compound & case & method & remark & distance between the attacked B and the leaving O [Å] & d(B–O) between the attacked atom and the O from the molecule [Å] & distance of the transferred hydrogen atom from the molecule's oxygen atom [Å] & leaving O–transferred H separation [Å] \\
\hline
BPSG (Si$_{28}$B$_6$P$_4$O$_{75}$ model, Si:B:P = 14:3:2) & reaction B-O + CH3OH → B-OCH3 + H-O of one molecule with one B-O bond, in the reaction product of one representative 1.35 Å bond between the attacked B, bound to 3 O, and the leaving O, bridging 1 B and 1 Si at 149° & r2SCAN+rVV10 & the glass is a bond-switching model; the attacked bond doesn't fully break & 1.64 & 1.42 & 3.29 & 1.01 \\